At the DFT-PBEsol level, full-Heusler TiRu2Ga shows a volume of 13.7 Å³ per atom.

At the SevenNet-0 (machine-learned potential) level, Mg2In3GaO8 [R-3m] shows a lowest ω_opt(Γ) (< 0 if imaginary) of 76.20 1/cm.

At the DFT (LDA) level, Cs1 La1 O6 Pb2 [P4/mmm, #123] shows an average DOS within approximately ±0.2 eV of the Fermi level of 0.248 states/eV per atom.

At the r2SCAN+D3(BJ) level, C10H8N2Te2 [P21/c, #14] (remark: doubtful: it includes the strain energy of another functional's geometry) shows a ΔHf of 0.06 eV per atom.